DFT-r2SCAN predicts that langasite-type Sr₃Al₃TaSi₂O₁₄ has a volume per atom of 12.8 Å³ per atom.
r2SCAN+rVV10 gives CdGa4Sb4Se (R3m) an ab-plane effective electron mass of 0.045 mₑ and an electron effective mass along c of 0.055 mₑ.